[transition-state theory on optB88-vdW//r²SCAN+rVV10] Cu₂O(100) surface bearing 5.6 bridging OH groups per nm², representing the native oxide of copper, reaction O-H* + RuCpEt(CO)2 → O-RuEt(CO)2* + CpH (RuCpEt(CO)2 = dicarbonyl(cyclopentadienyl)(ethyl)ruthenium), surface cell area 1.43 nm², p = 10 Pa (remark: r2SCAN+rVV10 missed its lab check on sticking probabilities; a higher saddle may lie on the way): Arrhenius activation energy of the surface reaction starting from the adsorbed state at 250 °C = 1.26 eV, log10 of the rate constant from the adsorbed state in s⁻¹ at 250 °C = -0.2, log10 kr (reverse reaction, kr in s⁻¹) at 250 °C = 10.9, base-10 logarithm of the reactive sticking coefficient, 250 °C = -10.7
[transition-state theory on r²SCAN+rVV10] methylated amorphous SiO₂ with 2.8 × 10¹⁴ Si-CH₃/cm² and 1.4 × 10¹⁴ OH/cm² (SiOCH model), reaction Ru(tmm)(CO)3 → Ru(tmm)(CO)2* + CO (Ru(tmm)(CO)3 = tricarbonyl(trimethylenemethane)ruthenium) at a full inhibitor layer of 1,3-dimethylimidazol-2-ylidene (bound by IMe + H* → C5H9N2*; 0.7 per nm²), surface cell area 1.45 nm², p = 10 Pa (remark: not checked against measurements; an unconfirmed saddle; one patch of a glass that a learned potential made; the slab may have a lower form; with estimated vibrations): Arrhenius activation energy of the surface reaction starting from the adsorbed state at 250 °C = 1.66 eV, log10 of the prefactor of the reaction from the adsorbed state in s⁻¹ at 250 °C = 13.1, log10 of the rate constant from the adsorbed state in s⁻¹ at 250 °C = -2.9, log10 kr (reverse reaction, kr in s⁻¹) at 250 °C = 9.2, base-10 logarithm of the reactive sticking coefficient, 250 °C = -16.2
[transition-state theory on optB88-vdW//r²SCAN+rVV10] amorphous Al₂O₃ with 7.2 OH/nm², reaction O-H* + MoCl5 → O-MoCl4* + HCl at a full inhibitor layer of hexafluoroacetylacetone (enol) (bound by Hhfac + OH* → C5HO2F6* + H2O; 2.7 per nm²), less one molecule per cell,, surface cell area 1.11 nm², p = 10 Pa (remark: not checked against measurements; one patch of a glass that a learned potential made; the slab has a lower form; with estimated vibrations): Arrhenius activation energy of the surface reaction starting from the adsorbed state at 400 °C = 0.65 eV, log10 of the rate constant from the adsorbed state in s⁻¹ at 400 °C = 8.3, base-10 logarithm of the reactive sticking coefficient, 400 °C = -3.9
[transition-state theory on optB88-vdW//r²SCAN+rVV10] pristine Ru(0001), reaction SiH2(NEt2)2 → SiH(NEt2)2* + H* (SiH2(NEt2)2 = bis(diethylamino)silane) at a full inhibitor layer of aniline (bound by aniline → C6H6N* + ½ H2; 1.9 per nm²), surface cell area 1.57 nm², p = 10 Pa (remark: not checked against measurements; with estimated vibrations): Arrhenius activation energy of the surface reaction starting from the adsorbed state at 250 °C = 0.05 eV, log10 of the rate constant from the adsorbed state in s⁻¹ at 250 °C = 12.6, log10 kr (reverse reaction, kr in s⁻¹) at 250 °C = 12.1, base-10 logarithm of the reactive sticking coefficient, 250 °C = 0.0
[transition-state theory on rev-vdW-DF2//r²SCAN+rVV10] clean TiN(100), reaction RuO4 → RuO3* + O* at a full inhibitor layer of isopropanol (bound by iPrOH → C3H7O* + ½ H2; 5.0 per nm²), surface cell area 1.78 nm², p = 10 Pa (remark: not checked against measurements; from a constrained structure, not a true saddle; its electronic state is in doubt; other bonds change too; with estimated vibrations): Arrhenius activation energy of the surface reaction starting from the adsorbed state at 250 °C = 0.80 eV, log10 of the rate constant from the adsorbed state in s⁻¹ at 250 °C = 5.4, log10 kr (reverse reaction, kr in s⁻¹) at 250 °C = 11.4, log10 of the one-way (forward) rate per site in s⁻¹ at 250 °C, with no reverse reaction = 4.2
[transition-state theory on r²SCAN+rVV10] W native oxide, modeled as a-WO₃ with 4.1 OH/nm², reaction [C4H12NSi]H* + HfCl4 → [C4H12NSi]HfCl3* + HCl at a full inhibitor layer of bis(dimethylamino)dimethylsilane (bound by SiMe2(NMe2)2 + 2 H* → SiC4H13N* + C2H7N; 2.0 per nm²), surface cell area 1.46 nm², p = 10 Pa (remark: not checked against measurements; from a constrained structure, not a true saddle; one patch of a glass that a learned potential made; other bonds change too; the products lie above the transition state; the reference layer relaxed to a lower form; with estimated vibrations): Arrhenius activation energy of the surface reaction starting from the adsorbed state at 250 °C = 1.09 eV, log10 of the prefactor of the reaction from the adsorbed state in s⁻¹ at 250 °C = 13.1, log10 of the rate constant from the adsorbed state in s⁻¹ at 250 °C = 2.6, base-10 logarithm of the reactive sticking coefficient, 250 °C = -5.7
[transition-state theory on r²SCAN+rVV10] amorphous Si₃N₄ with surface densities of 4.3 NH₂ and 4.3 NH per nm², reaction C4H7O2* + H2 → nPrCOOH + H* at a full inhibitor layer of butanoic acid (bound by nPrCOOH + NH2* → C4H7O2* + NH3; 4.3 per nm²), surface cell area 1.16 nm², p = 10 Pa (remark: this method missed its lab check on layers' densities and losses; its edge-sharing tetrahedra may be unusually reactive; one patch of a glass that a learned potential made; the slab has a lower form): Arrhenius activation energy of the surface reaction starting from the adsorbed state at 250 °C = 1.85 eV, log10 of the prefactor of the reaction from the adsorbed state in s⁻¹ at 250 °C = 9.9, log10 of the rate constant from the adsorbed state in s⁻¹ at 250 °C = -7.9, log10 kr (reverse reaction, kr in s⁻¹) at 250 °C = -0.2, −kB d ln k_des/d(1/T) of the gaseous product at 250 °C = 0.75 eV, log10(A_des / s⁻¹) for the gaseous product at 250 °C = 17.6
[transition-state theory on rev-vdW-DF2//r²SCAN+rVV10] pristine Cu(111), reaction Si(nPr)Cl3 → Si(nPr)Cl2* + Cl* (Si(nPr)Cl3 = trichloro(propyl)silane), surface cell area 0.88 nm², p = 10 Pa (remark: this method missed its lab check on sticking probabilities): Arrhenius activation energy of the surface reaction starting from the adsorbed state at 250 °C = 0.88 eV, log10 of the rate constant from the adsorbed state in s⁻¹ at 250 °C = 3.9, log10 kr (reverse reaction, kr in s⁻¹) at 250 °C = -1.2, log10 of the one-way (forward) rate per site in s⁻¹ at 250 °C, with no reverse reaction = -4.3
[transition-state theory on ωB97M-V//r²SCAN+rVV10] amorphous HfO₂ with 6.7 OH/nm², reaction OH* + benzotriazole → C6H4N3* + H2O, surface cell area 1.19 nm², p = 10 Pa (remark: r2SCAN+rVV10 missed its lab check on sticking probabilities; a lower path may exist; one patch of a glass that a learned potential made; other bonds change too): Arrhenius activation energy of the surface reaction starting from the adsorbed state at 250 °C = 0.42 eV, log10 of the rate constant from the adsorbed state in s⁻¹ at 250 °C = 9.3, log10 kr (reverse reaction, kr in s⁻¹) at 250 °C = 12.8, log10 of the one-way (forward) rate per site in s⁻¹ at 250 °C, with no reverse reaction = 4.3
[transition-state theory on rev-vdW-DF2//r²SCAN+rVV10] pristine Mo(110), reaction C5H14NSi* + H2O → SiMe3(NMe2) + OH* at a full inhibitor layer of (dimethylamino)trimethylsilane (bound by SiMe3(NMe2) → SiC5H14N* + ½ H2; 2.0 per nm²), surface cell area 1.54 nm², p = 10 Pa (remark: r2SCAN+rVV10 missed its lab check on layers' densities and losses; includes a rearrangement of the surface): Arrhenius activation energy of the surface reaction starting from the adsorbed state at 250 °C = 0.41 eV, log10 of the rate constant from the adsorbed state in s⁻¹ at 250 °C = 8.7
[transition-state theory on optB88-vdW//r²SCAN+rVV10] pristine W(110), reaction Mo(C6H6)2 → C12H11Mo* + H* (by C-H scission) at a full inhibitor layer of butanethiol (bound by BuSH → C4H9* + S* + ½ H2; 2.7 per nm²), surface cell area 1.48 nm², p = 10 Pa (remark: not checked against measurements; from a constrained structure, not a true saddle; the inhibitors move aside, over an unknown barrier; the top may be a constrained point on the way into the layer; the true top may be higher; with estimated vibrations): Arrhenius activation energy of the surface reaction starting from the adsorbed state at 250 °C = 1.41 eV, log10 of the rate constant from the adsorbed state in s⁻¹ at 250 °C = -1.6, log10 kr (reverse reaction, kr in s⁻¹) at 250 °C = 0.0
[transition-state theory on r²SCAN+rVV10] bare C54-TiSi2(001), reaction C3H9Si* + H2O → C3H10OSi + H* at a full inhibitor layer of (dimethylamino)trimethylsilane (bound by SiMe3(NMe2) → SiC3H9* + C2H6N*; 1.3 per nm²), 1.57 nm² cell, gas at 10 Pa (remark: this method missed its lab check on layers' densities and losses; a higher saddle may lie on the way; the slab has a lower form): Arrhenius activation energy of the surface reaction starting from the adsorbed state at 250 °C = 0.40 eV, log10 of the prefactor of the reaction from the adsorbed state in s⁻¹ at 250 °C = 11.9, log10 of the rate constant from the adsorbed state in s⁻¹ at 250 °C = 8.0, base-10 logarithm of the reactive sticking coefficient, 250 °C = -2.0